Relaxed structures from a DFT study of the reaction O-GaEt2* + H → O-GaEt(CH2CH2)* + H2 (hydrogen abstraction by a radical; following O-H* + GaEt3 → O-GaEt2* + C2H6; the grafted Ga is bonded to one O and one OH of the surface) on α-cristobalite SiO2(101) with 4.9 single silanols per nm²

They can include metastable forms, forms that only their symmetry keeps from distorting, and reference structures, such as a clean host or a free molecule. Many lattices were held, and may come from another functional. Learned potentials proposed many of the starting structures, and made any amorphous part.

A slab (4 C, 1 Ga, 25 H, 64 O and 32 Si atoms), relaxed in r2SCAN+rVV10 with the first 40 atoms held:
126
Lattice="12.8567 0 0 -2.0524 12.6918 0 0 0 25" pbc="T T F"
H 7.08 2.814 6
H 3.353 5.987 6
H -0.375 9.16 6
H 8.755 12.333 6
H 1.73 0.184 6.474
H 10.859 3.357 6.474
H 7.132 6.53 6.474
H 3.405 9.703 6.474
O 5.86 1.102 7.332
O 2.133 4.275 7.332
O 11.262 7.448 7.332
O 7.535 10.621 7.332
Si 6.589 2.542 7.355
Si 2.862 5.715 7.355
Si -0.866 8.888 7.355
Si 8.264 12.061 7.355
Si 2.254 0.295 7.843
O 9.267 0.518 7.774
Si 11.383 3.467 7.843
O 5.539 3.691 7.774
Si 7.656 6.64 7.843
O 1.812 6.864 7.774
Si 3.929 9.813 7.843
O 10.941 10.037 7.774
O 0 2.816 7.898
O 9.129 5.989 7.898
O 5.402 9.162 7.898
O 1.675 12.335 7.898
Si 5.232 0.017 8.345
O 2.383 1.84 8.29
Si 1.505 3.19 8.345
O 11.512 5.013 8.29
Si 10.634 6.363 8.345
O 7.785 8.186 8.29
Si 6.907 9.536 8.345
O 4.058 11.358 8.29
O 7.806 2.577 8.414
O 4.078 5.75 8.414
O 0.351 8.923 8.414
O 9.481 12.096 8.414
Si 9.105 1.719 8.855
O 10.408 2.674 8.867
Si 5.377 4.893 8.858
O 6.682 5.846 8.866
Si 1.651 8.068 8.856
O 2.958 9.018 8.864
Si 10.781 11.238 8.857
O -0.775 12.196 8.864
O 5.249 0.654 9.826
O 1.513 3.842 9.817
O 10.644 6.998 9.828
O 6.953 10.181 9.817
O 8.903 1.151 10.36
O 5.177 4.348 10.37
O 1.453 7.517 10.362
O 10.59 10.668 10.358
O 0.027 2.193 11.225
Si 0.817 3.61 11.248
O 9.162 5.348 11.246
O 5.455 8.509 11.192
Si 6.245 9.925 11.232
O 1.685 11.71 11.233
Si 4.542 0.416 11.254
Si 9.954 6.765 11.262
O 5.212 11.136 11.519
O 3.558 1.659 11.563
O -0.195 4.827 11.566
O 8.937 7.982 11.58
Si 9.352 1.361 11.904
Si 5.611 4.556 11.919
Si 1.888 7.76 11.906
Si 11.045 10.89 11.901
O 10.828 0.779 12.171
O 7.085 3.962 12.187
O 3.366 7.157 12.171
O -0.349 10.291 12.183
O 9.433 2.924 12.297
O 5.716 6.122 12.318
O 2.007 9.319 12.291
O -1.716 12.464 12.262
O 5.718 0.424 12.382
Si 12.38 1.158 12.379
O 1.977 3.637 12.375
Si 8.638 4.325 12.4
O 11.102 6.79 12.402
Si 4.916 7.521 12.37
O 7.375 9.959 12.387
Si 1.196 10.721 12.45
Si 3.285 2.753 12.727
Si -0.421 5.931 12.735
Si 8.707 9.1 12.734
Si 4.981 12.237 12.675
O 8.302 0.53 12.831
O 0.835 6.944 12.829
O 9.966 10.106 12.83
O 4.554 3.755 12.85
O -0.224 1.866 13.828
O 5.181 8.3 13.791
O 1.483 11.464 13.832
O 8.891 5.027 13.851
H 4.93 10.441 14.046
H 0.693 1.828 14.144
O 2.884 1.985 14.106
O -0.754 5.176 14.14
H 6.087 8.227 14.132
O 8.343 8.365 14.144
O 4.655 11.378 14.059
H 3.234 1.09 14.226
H 9.803 4.99 14.176
H -0.417 4.278 14.254
H 8.702 7.481 14.292
H 2.637 8.218 14.704
H 5.329 1.287 15.089
Ga 2.762 11.469 15.212
H 1.107 8.819 15.334
C 2.139 8.576 15.606
C 5.137 0.585 15.909
C 2.874 9.776 16.199
H 2.104 7.736 16.308
H 7.247 0.297 16.387
H 4.232 0.949 16.411
H 3.932 9.537 16.36
C 6.317 0.586 16.885
H 2.478 10.01 17.196
H 6.478 1.574 17.327
H 4.111 12.575 17.71

A slab (4 C, 1 Ga, 25 H, 64 O and 32 Si atoms), relaxed in r2SCAN+rVV10 with the first 40 atoms held:
126
Lattice="12.8567 0 0 -2.0524 12.6918 0 0 0 25" pbc="T T F"
H 7.08 2.814 6
H 3.353 5.987 6
H -0.375 9.16 6
H 8.755 12.333 6
H 1.73 0.184 6.474
H 10.859 3.357 6.474
H 7.132 6.53 6.474
H 3.405 9.703 6.474
O 5.86 1.102 7.332
O 2.133 4.275 7.332
O 11.262 7.448 7.332
O 7.535 10.621 7.332
Si 6.589 2.542 7.355
Si 2.862 5.715 7.355
Si -0.866 8.888 7.355
Si 8.264 12.061 7.355
Si 2.254 0.295 7.843
O 9.267 0.518 7.774
Si 11.383 3.467 7.843
O 5.539 3.691 7.774
Si 7.656 6.64 7.843
O 1.812 6.864 7.774
Si 3.929 9.813 7.843
O 10.941 10.037 7.774
O 0 2.816 7.898
O 9.129 5.989 7.898
O 5.402 9.162 7.898
O 1.675 12.335 7.898
Si 5.232 0.017 8.345
O 2.383 1.84 8.29
Si 1.505 3.19 8.345
O 11.512 5.013 8.29
Si 10.634 6.363 8.345
O 7.785 8.186 8.29
Si 6.907 9.536 8.345
O 4.058 11.358 8.29
O 7.806 2.577 8.414
O 4.078 5.75 8.414
O 0.351 8.923 8.414
O 9.481 12.096 8.414
Si 9.104 1.718 8.856
O 10.407 2.674 8.867
Si 5.377 4.892 8.857
O 6.681 5.846 8.866
Si 1.652 8.069 8.86
O 2.959 9.018 8.864
Si 10.779 11.238 8.854
O -0.775 12.194 8.864
O 5.269 0.66 9.821
O 1.514 3.832 9.823
O 10.645 6.995 9.829
O 6.944 10.182 9.818
O 10.569 10.665 10.349
O 8.905 1.145 10.358
O 5.173 4.331 10.362
O 1.462 7.541 10.377
Si 4.548 0.402 11.237
O 0.016 2.192 11.233
O 9.17 5.338 11.246
O 5.468 8.494 11.195
Si 6.245 9.916 11.237
O 1.704 11.686 11.177
Si 0.825 3.598 11.258
Si 9.959 6.756 11.265
O 3.548 1.633 11.536
O 5.205 11.116 11.544
O -0.173 4.826 11.583
O 8.94 7.97 11.586
Si 9.35 1.35 11.903
Si 5.609 4.529 11.911
Si 1.895 7.776 11.926
Si 11.038 10.884 11.887
O -0.351 10.282 12.136
O 10.825 0.763 12.175
O 7.088 3.945 12.172
O 3.371 7.175 12.195
O 9.438 2.913 12.296
O 5.706 6.094 12.308
O 2.001 9.331 12.342
O -1.715 12.455 12.252
O 5.707 0.412 12.38
Si 12.377 1.147 12.381
O 1.982 3.601 12.389
Si 8.639 4.312 12.395
O 11.109 6.784 12.403
Si 4.931 7.505 12.374
O 7.383 9.955 12.386
Si 1.184 10.738 12.412
Si 3.293 2.709 12.722
Si -0.411 5.934 12.745
Si 8.712 9.093 12.734
Si 4.971 12.232 12.688
O 8.295 0.524 12.828
O 4.559 3.717 12.841
O 0.841 6.952 12.844
O 9.975 10.096 12.828
O -0.224 1.837 13.837
O 8.885 5.012 13.848
O 5.229 8.265 13.795
O 1.433 11.556 13.762
H 3.185 0.964 14.107
H 0.693 1.797 14.149
O 2.933 1.904 14.089
H 6.142 8.194 14.12
O 8.348 8.364 14.147
H 4.954 10.475 14.095
O 4.636 11.396 14.085
H 9.796 4.971 14.177
O -0.749 5.189 14.154
H -0.39 4.303 14.288
H 8.723 7.489 14.306
H 3.177 8.872 15
H 0.634 9.047 15.035
Ga 2.664 11.348 15.18
H 5.307 1.115 15.359
C 2.656 9.473 15.751
C 1.229 8.95 15.948
C 5.004 0.362 16.097
H 1.224 7.89 16.223
H 4.054 0.719 16.511
H 3.235 9.373 16.676
H 0.699 9.493 16.737
H 4.968 12.593 16.799
C 6.058 0.235 17.2
H 6.232 1.188 17.708
H 3.706 12.202 17.963

A slab (4 C, 1 Ga, 25 H, 64 O and 32 Si atoms), relaxed in r2SCAN+rVV10 with the first 40 atoms held:
126
Lattice="12.8567 0 0 -2.0524 12.6918 0 0 0 25" pbc="T T F"
H 7.08 2.814 6
H 3.353 5.987 6
H -0.375 9.16 6
H 8.755 12.333 6
H 1.73 0.184 6.474
H 10.859 3.357 6.474
H 7.132 6.53 6.474
H 3.405 9.703 6.474
O 5.86 1.102 7.332
O 2.133 4.275 7.332
O 11.262 7.448 7.332
O 7.535 10.621 7.332
Si 6.589 2.542 7.355
Si 2.862 5.715 7.355
Si -0.866 8.888 7.355
Si 8.264 12.061 7.355
Si 2.254 0.294 7.843
O 9.266 0.518 7.774
Si 11.383 3.467 7.843
O 5.539 3.691 7.774
Si 7.656 6.64 7.843
O 1.812 6.864 7.774
Si 3.929 9.813 7.843
O 10.942 10.037 7.774
O 0 2.816 7.898
O 9.129 5.989 7.898
O 5.402 9.162 7.898
O 1.675 12.335 7.898
Si 5.232 0.017 8.345
O 2.383 1.84 8.29
Si 1.505 3.19 8.345
O 11.512 5.013 8.29
Si 10.634 6.363 8.345
O 7.785 8.186 8.29
Si 6.907 9.536 8.345
O 4.058 11.358 8.29
O 7.806 2.577 8.414
O 4.078 5.75 8.414
O 0.351 8.923 8.414
O 9.48 12.096 8.414
Si 9.105 1.718 8.856
O 10.407 2.674 8.867
Si 5.378 4.892 8.858
O 6.682 5.847 8.867
Si 1.652 8.07 8.859
O 2.959 9.019 8.865
Si 10.78 11.238 8.854
O -0.776 12.196 8.865
O 5.266 0.662 9.819
O 1.515 3.834 9.824
O 10.639 6.994 9.83
O 6.943 10.186 9.817
O 10.58 10.661 10.35
O 8.907 1.141 10.357
O 5.179 4.335 10.365
O 1.46 7.541 10.375
Si 4.545 0.414 11.236
O 0.003 2.213 11.243
O 5.468 8.502 11.198
Si 6.244 9.926 11.237
O 1.695 11.702 11.193
Si 0.822 3.613 11.259
O 9.158 5.354 11.265
Si 9.953 6.768 11.268
O 3.549 1.649 11.531
O 5.204 11.126 11.543
O -0.165 4.85 11.58
O 8.944 7.99 11.589
Si 9.353 1.353 11.901
Si 5.611 4.538 11.916
Si 1.898 7.784 11.92
Si 11.046 10.893 11.887
O 10.825 0.765 12.181
O 7.085 3.949 12.192
O 3.371 7.176 12.188
O -0.346 10.292 12.156
O -1.706 12.469 12.231
O 9.439 2.918 12.283
O 5.709 6.103 12.31
O 2.012 9.34 12.327
O 5.709 0.425 12.373
Si 12.376 1.153 12.382
O 1.978 3.611 12.392
Si 8.638 4.314 12.407
O 11.107 6.799 12.403
Si 4.93 7.512 12.375
O 7.382 9.97 12.386
Si 1.191 10.743 12.427
Si 3.292 2.721 12.719
Si -0.409 5.955 12.743
Si 8.714 9.115 12.735
Si 4.971 12.244 12.686
O 8.297 0.533 12.829
O 4.555 3.731 12.843
O 0.841 6.974 12.846
O 9.976 10.118 12.83
O -0.219 1.823 13.845
O 5.217 8.274 13.797
O 1.456 11.543 13.786
O 8.892 4.991 13.868
H 3.195 0.974 14.108
O 2.936 1.912 14.086
H 6.127 8.204 14.129
H 4.924 10.479 14.084
O 4.635 11.41 14.083
H 0.701 1.785 14.151
H 9.806 4.96 14.186
O -0.754 5.211 14.151
O 8.343 8.395 14.152
H -0.347 4.353 14.32
H 8.758 7.548 14.349
H 5.709 1.708 14.668
H 2.93 8.848 14.935
Ga 2.693 11.363 15.203
H 6.952 0.951 15.662
C 5.942 1.37 15.681
C 2.834 9.504 15.805
C 4.92 0.356 16.202
H 3.93 0.819 16.271
H 5.973 2.263 16.313
H 1.874 9.249 16.27
H 4.955 9.508 16.349
C 3.981 9.269 16.79
H 4.03 8.226 17.118
H 5.181 0.065 17.227
H 3.88 9.89 17.685

A slab (4 C, 1 Ga, 26 H, 64 O and 32 Si atoms, net moment 1 μB), relaxed in r2SCAN+rVV10 with the first 40 atoms held:
127
Lattice="12.8567 0 0 -2.0524 12.6918 0 0 0 25" pbc="T T F"
H 7.08 2.814 6
H 3.353 5.987 6
H -0.375 9.16 6
H 8.755 12.333 6
H 1.73 0.184 6.474
H 10.859 3.357 6.474
H 7.132 6.53 6.474
H 3.405 9.703 6.474
O 5.86 1.102 7.332
O 2.133 4.275 7.332
O 11.262 7.448 7.332
O 7.535 10.621 7.332
Si 6.589 2.542 7.355
Si 2.862 5.715 7.355
Si -0.866 8.888 7.355
Si 8.264 12.061 7.355
Si 2.254 0.294 7.843
O 9.266 0.518 7.774
Si 11.383 3.467 7.843
O 5.539 3.691 7.774
Si 7.656 6.64 7.843
O 1.812 6.864 7.774
Si 3.929 9.813 7.843
O 10.942 10.037 7.774
O 0 2.816 7.898
O 9.129 5.989 7.898
O 5.402 9.162 7.898
O 1.675 12.335 7.898
Si 5.232 0.017 8.345
O 2.383 1.84 8.29
Si 1.505 3.19 8.345
O 11.512 5.013 8.29
Si 10.634 6.363 8.345
O 7.785 8.186 8.29
Si 6.907 9.536 8.345
O 4.058 11.358 8.29
O 7.806 2.577 8.414
O 4.078 5.75 8.414
O 0.351 8.923 8.414
O 9.48 12.096 8.414
Si 9.105 1.718 8.856
O 10.407 2.674 8.866
Si 5.377 4.892 8.857
O 6.681 5.846 8.866
Si 1.652 8.069 8.859
O 2.958 9.018 8.862
Si 10.78 11.237 8.854
O -0.777 12.195 8.864
O 5.268 0.664 9.817
O 1.514 3.834 9.823
O 10.648 6.997 9.827
O 6.947 10.188 9.815
O 10.576 10.66 10.349
O 8.908 1.147 10.358
O 5.172 4.33 10.36
O 1.461 7.544 10.377
Si 4.544 0.407 11.231
O 0.009 2.203 11.236
O 9.173 5.344 11.248
O 5.476 8.496 11.186
Si 6.25 9.921 11.235
O 1.696 11.694 11.174
Si 0.824 3.606 11.259
Si 9.963 6.761 11.264
O 3.546 1.64 11.529
O 5.208 11.118 11.545
O -0.168 4.839 11.583
O 8.946 7.977 11.581
Si 9.353 1.353 11.903
Si 5.611 4.531 11.907
Si 1.899 7.785 11.923
Si 11.043 10.886 11.887
O -0.346 10.288 12.15
O 10.827 0.765 12.178
O 7.091 3.946 12.166
O 3.376 7.183 12.187
O -1.712 12.46 12.239
O 9.442 2.917 12.292
O 5.71 6.097 12.298
O 2.006 9.34 12.336
O 5.708 0.416 12.367
Si 12.379 1.15 12.38
O 1.981 3.604 12.39
Si 8.64 4.315 12.393
O 11.114 6.794 12.401
Si 4.937 7.509 12.366
O 7.389 9.959 12.382
Si 1.189 10.747 12.417
Si 3.295 2.714 12.718
Si -0.405 5.947 12.745
Si 8.716 9.098 12.732
Si 4.971 12.238 12.684
O 8.296 0.528 12.826
O 4.56 3.721 12.838
O 0.847 6.965 12.843
O 9.979 10.101 12.829
O -0.214 1.827 13.839
O 8.877 5.014 13.848
O 5.238 8.266 13.786
O 1.454 11.568 13.764
H 3.194 0.963 14.099
O 2.943 1.905 14.085
H 6.148 8.19 14.116
O 8.349 8.367 14.143
H 4.94 10.48 14.089
O 4.631 11.403 14.082
H 0.704 1.786 14.15
H 9.779 4.958 14.197
O -0.744 5.209 14.157
H -0.348 4.345 14.321
H 8.72 7.491 14.308
H 5.701 1.683 14.682
H 3.16 8.863 14.914
H 0.623 9.048 15.013
Ga 2.675 11.338 15.196
H 6.958 0.923 15.664
C 5.944 1.33 15.687
C 2.663 9.441 15.698
C 1.238 8.922 15.91
C 4.929 0.318 16.216
H 1.233 7.854 16.151
H 3.942 0.785 16.302
H 5.977 2.23 16.331
H 3.261 9.304 16.605
H 0.728 9.443 16.726
H 5.202 0.018 17.235
H 5.791 3.519 17.473

A slab (4 C, 1 Ga, 26 H, 64 O and 32 Si atoms, net moment 1 μB), relaxed in r2SCAN+rVV10 with the first 40 atoms held:
127
Lattice="12.8567 0 0 -2.0524 12.6918 0 0 0 25" pbc="T T F"
H 7.08 2.814 6
H 3.353 5.987 6
H -0.375 9.16 6
H 8.755 12.333 6
H 1.73 0.184 6.474
H 10.859 3.357 6.474
H 7.132 6.53 6.474
H 3.405 9.703 6.474
O 5.86 1.102 7.332
O 2.133 4.275 7.332
O 11.262 7.448 7.332
O 7.535 10.621 7.332
Si 6.589 2.542 7.355
Si 2.862 5.715 7.355
Si -0.866 8.888 7.355
Si 8.264 12.061 7.355
Si 2.254 0.294 7.843
O 9.266 0.518 7.774
Si 11.383 3.467 7.843
O 5.539 3.691 7.774
Si 7.656 6.64 7.843
O 1.812 6.864 7.774
Si 3.929 9.813 7.843
O 10.942 10.037 7.774
O 0 2.816 7.898
O 9.129 5.989 7.898
O 5.402 9.162 7.898
O 1.675 12.335 7.898
Si 5.232 0.017 8.345
O 2.383 1.84 8.29
Si 1.505 3.19 8.345
O 11.512 5.013 8.29
Si 10.634 6.363 8.345
O 7.785 8.186 8.29
Si 6.907 9.536 8.345
O 4.058 11.358 8.29
O 7.806 2.577 8.414
O 4.078 5.75 8.414
O 0.351 8.923 8.414
O 9.48 12.096 8.414
Si 9.104 1.717 8.857
O 10.407 2.673 8.868
Si 5.377 4.892 8.858
O 6.682 5.846 8.867
Si 1.652 8.07 8.86
O 2.959 9.018 8.864
Si 10.78 11.238 8.855
O -0.776 12.196 8.865
O 5.268 0.665 9.816
O 1.515 3.829 9.826
O 10.642 6.991 9.831
O 6.947 10.187 9.816
O 8.9 1.146 10.36
O 5.173 4.339 10.366
O 1.46 7.554 10.382
O 10.58 10.665 10.352
Si 4.546 0.407 11.23
O 0.002 2.204 11.241
O 5.476 8.496 11.19
Si 6.248 9.923 11.234
O 1.694 11.695 11.177
Si 0.823 3.603 11.261
O 9.172 5.337 11.261
Si 9.959 6.757 11.269
O 3.549 1.642 11.526
O 5.205 11.119 11.54
O -0.161 4.842 11.586
O 8.942 7.973 11.589
Si 9.343 1.343 11.908
Si 5.607 4.537 11.916
Si 1.895 7.791 11.929
Si 11.041 10.891 11.892
O 10.819 0.759 12.176
O 7.084 3.951 12.182
O 3.372 7.189 12.193
O -0.348 10.296 12.163
O -1.715 12.464 12.249
O 9.428 2.906 12.303
O 5.702 6.102 12.317
O 5.706 0.409 12.367
Si 12.369 1.151 12.383
O 1.978 3.596 12.396
Si 8.637 4.309 12.407
O 11.112 6.792 12.405
Si 4.932 7.516 12.372
O 2.006 9.346 12.352
O 7.386 9.962 12.382
Si 1.188 10.753 12.422
Si 3.295 2.709 12.72
Si -0.405 5.949 12.748
Si 8.713 9.1 12.734
Si 4.963 12.229 12.693
O 8.295 0.512 12.836
O 4.555 3.723 12.844
O 0.843 6.971 12.85
O 9.977 10.102 12.829
O -0.235 1.832 13.843
O 5.225 8.289 13.788
O 1.458 11.58 13.767
O 8.881 5.002 13.862
H 4.894 10.415 14.029
H 3.185 0.939 14.065
O 2.953 1.886 14.083
H 6.137 8.223 14.116
O 8.341 8.377 14.149
O 4.616 11.35 14.065
H 0.679 1.783 14.162
H 9.791 4.962 14.194
O -0.742 5.205 14.158
H -0.36 4.332 14.308
H 8.723 7.508 14.322
H 5.631 2.063 14.803
H 3.173 8.862 15.048
H 0.638 9.067 15.033
Ga 2.7 11.352 15.178
C 5.973 1.294 15.486
H 7.042 1.164 15.604
C 2.65 9.483 15.781
C 1.21 8.994 15.963
C 5.029 0.385 16.143
H 4.039 0.835 16.268
H 1.181 7.945 16.276
H 3.211 9.395 16.718
H 0.672 9.574 16.719
H 5.385 0.064 17.13
H 4.679 2.772 17.775
H 4.311 3.084 18.343

A slab (4 C, 1 Ga, 24 H, 64 O and 32 Si atoms, net moment 1 μB), relaxed in r2SCAN+rVV10 with the first 40 atoms held:
125
Lattice="12.8567 0 0 -2.0524 12.6918 0 0 0 25" pbc="T T F"
H 7.08 2.814 6
H 3.353 5.987 6
H -0.375 9.16 6
H 8.755 12.333 6
H 1.73 0.184 6.474
H 10.859 3.357 6.474
H 7.132 6.53 6.474
H 3.405 9.703 6.474
O 5.86 1.102 7.332
O 2.133 4.275 7.332
O 11.262 7.448 7.332
O 7.535 10.621 7.332
Si 6.589 2.542 7.355
Si 2.862 5.715 7.355
Si -0.866 8.888 7.355
Si 8.264 12.061 7.355
Si 2.254 0.295 7.843
O 9.267 0.518 7.774
Si 11.383 3.467 7.843
O 5.539 3.691 7.774
Si 7.656 6.64 7.843
O 1.812 6.864 7.774
Si 3.929 9.813 7.843
O 10.941 10.037 7.774
O 0 2.816 7.898
O 9.129 5.989 7.898
O 5.402 9.162 7.898
O 1.675 12.335 7.898
Si 5.232 0.017 8.345
O 2.383 1.84 8.29
Si 1.505 3.19 8.345
O 11.512 5.013 8.29
Si 10.634 6.363 8.345
O 7.785 8.186 8.29
Si 6.907 9.536 8.345
O 4.058 11.358 8.29
O 7.806 2.577 8.414
O 4.078 5.75 8.414
O 0.351 8.923 8.414
O 9.481 12.096 8.414
Si 9.105 1.719 8.855
O 10.407 2.675 8.866
Si 5.377 4.892 8.858
O 6.681 5.846 8.866
Si 1.651 8.068 8.858
O 2.958 9.018 8.864
Si 10.779 11.238 8.854
O -0.776 12.194 8.864
O 5.27 0.658 9.821
O 1.515 3.828 9.826
O 10.647 6.998 9.827
O 6.943 10.178 9.82
O 10.57 10.664 10.349
O 8.907 1.149 10.358
O 5.176 4.337 10.365
O 1.456 7.528 10.369
Si 4.55 0.403 11.238
O 0.018 2.192 11.241
O 9.168 5.343 11.24
O 5.462 8.502 11.207
Si 6.244 9.922 11.241
O 1.699 11.691 11.182
Si 0.83 3.596 11.263
Si 9.958 6.761 11.261
O 3.551 1.636 11.535
O 5.213 11.13 11.543
O -0.165 4.827 11.59
O 8.94 7.975 11.582
Si 9.354 1.358 11.902
Si 5.613 4.536 11.914
Si 1.894 7.767 11.914
Si 11.039 10.881 11.887
O -0.349 10.277 12.135
O 10.826 0.765 12.174
O 7.092 3.951 12.175
O 3.367 7.161 12.182
O 9.447 2.922 12.289
O 5.709 6.101 12.313
O 2.007 9.324 12.317
O -1.712 12.452 12.252
O 5.706 0.411 12.383
Si 12.378 1.143 12.384
O 1.986 3.595 12.396
Si 8.643 4.319 12.393
O 11.109 6.786 12.399
Si 4.923 7.507 12.38
O 7.383 9.956 12.39
Si 1.186 10.728 12.406
Si 3.302 2.71 12.724
Si -0.412 5.939 12.745
Si 8.712 9.093 12.736
Si 4.977 12.24 12.694
O 8.294 0.544 12.83
O 4.564 3.721 12.842
O 0.84 6.959 12.844
O 9.976 10.096 12.829
O -0.224 1.825 13.844
O 8.893 5.022 13.843
O 5.195 8.263 13.809
O 1.443 11.522 13.77
H 3.201 0.956 14.104
O 2.962 1.9 14.095
H 6.103 8.193 14.144
O 8.353 8.36 14.147
H 4.964 10.483 14.098
O 4.659 11.408 14.092
H 0.69 1.776 14.165
H 9.803 4.976 14.175
O -0.757 5.203 14.157
H -0.366 4.336 14.319
H 8.719 7.479 14.298
H 5.66 1.597 14.845
H 2.653 8.719 14.9
Ga 2.629 11.269 15.206
H 6.878 0.798 15.839
H 0.355 9.18 15.815
C 2.568 9.362 15.777
C 5.869 1.221 15.85
C 4.833 0.193 16.306
H 3.84 0.652 16.364
C 1.249 9.347 16.405
H 5.885 2.09 16.516
H 3.391 9.168 16.468
H 3.011 12.541 17.322
H 1.12 9.618 17.447

A slab (4 C, 1 Ga, 24 H, 64 O and 32 Si atoms, net moment 1 μB), relaxed in r2SCAN+rVV10 with the first 40 atoms held:
125
Lattice="12.8567 0 0 -2.0524 12.6918 0 0 0 25" pbc="T T F"
H 7.08 2.814 6
H 3.353 5.987 6
H -0.375 9.16 6
H 8.755 12.333 6
H 1.73 0.184 6.474
H 10.859 3.357 6.474
H 7.132 6.53 6.474
H 3.405 9.703 6.474
O 5.86 1.102 7.332
O 2.133 4.275 7.332
O 11.262 7.448 7.332
O 7.535 10.621 7.332
Si 6.589 2.542 7.355
Si 2.862 5.715 7.355
Si -0.866 8.888 7.355
Si 8.264 12.061 7.355
Si 2.254 0.295 7.843
O 9.267 0.518 7.774
Si 11.383 3.467 7.843
O 5.539 3.691 7.774
Si 7.656 6.64 7.843
O 1.812 6.864 7.774
Si 3.929 9.813 7.843
O 10.941 10.037 7.774
O 0 2.816 7.898
O 9.129 5.989 7.898
O 5.402 9.162 7.898
O 1.675 12.335 7.898
Si 5.232 0.017 8.345
O 2.383 1.84 8.29
Si 1.505 3.19 8.345
O 11.512 5.013 8.29
Si 10.634 6.363 8.345
O 7.785 8.186 8.29
Si 6.907 9.536 8.345
O 4.058 11.358 8.29
O 7.806 2.577 8.414
O 4.078 5.75 8.414
O 0.351 8.923 8.414
O 9.481 12.096 8.414
Si 9.105 1.719 8.854
O 10.407 2.675 8.866
Si 5.377 4.892 8.856
O 6.681 5.847 8.866
Si 1.652 8.068 8.858
O 2.957 9.019 8.863
Si 10.779 11.238 8.854
O -0.776 12.194 8.864
O 5.274 0.66 9.82
O 1.514 3.831 9.824
O 10.648 7.001 9.825
O 6.934 10.182 9.82
O 10.569 10.663 10.348
O 8.911 1.148 10.357
O 5.178 4.329 10.36
O 1.465 7.53 10.372
Si 4.55 0.41 11.236
O 0.019 2.197 11.243
O 9.167 5.351 11.238
O 5.459 8.509 11.211
Si 6.242 9.928 11.246
O 1.703 11.696 11.179
Si 0.83 3.602 11.263
Si 9.959 6.767 11.259
O 3.55 1.643 11.527
O -0.165 4.832 11.59
O 8.942 7.982 11.578
O 5.211 11.134 11.563
Si 9.36 1.364 11.899
Si 5.618 4.534 11.907
Si 1.9 7.771 11.918
Si 11.042 10.883 11.885
O -0.347 10.28 12.13
O 10.83 0.768 12.177
O 7.097 3.948 12.17
O 3.373 7.169 12.199
O -1.709 12.455 12.247
O 9.457 2.929 12.28
O 5.716 6.1 12.295
O 2.009 9.329 12.319
O 5.704 0.426 12.384
Si 12.383 1.146 12.385
O 1.988 3.604 12.393
Si 8.647 4.322 12.389
O 11.109 6.792 12.397
Si 4.933 7.506 12.383
O 7.387 9.963 12.389
Si 1.188 10.732 12.402
Si 3.304 2.716 12.718
Si -0.412 5.946 12.745
Si 8.715 9.099 12.733
Si 4.976 12.259 12.699
O 8.296 0.557 12.827
O 4.567 3.725 12.838
O 0.841 6.963 12.844
O 9.98 10.099 12.83
O -0.216 1.822 13.846
O 8.895 5.02 13.842
O 5.227 8.243 13.815
O 1.444 11.533 13.763
H 3.208 0.962 14.096
O 2.963 1.904 14.087
H 6.141 8.173 14.134
O 8.354 8.364 14.144
O 4.651 11.458 14.116
H 0.702 1.783 14.158
H 9.805 4.977 14.171
O -0.764 5.213 14.157
H 5.012 10.557 14.167
H -0.356 4.358 14.336
H 8.732 7.491 14.303
H 2.93 8.742 14.832
Ga 2.623 11.259 15.2
H 0.482 8.887 15.4
H 4.953 1.045 15.718
C 2.636 9.329 15.703
C 1.253 9.112 16.128
C 4.726 0.165 16.33
H 2.562 0.484 16.417
H 3.368 9.189 16.502
H 5.561 0.051 17.029
C 3.412 0.359 17.094
H 0.939 9.325 17.143
H 3.445 1.245 17.736
H 1.135 12.192 17.734
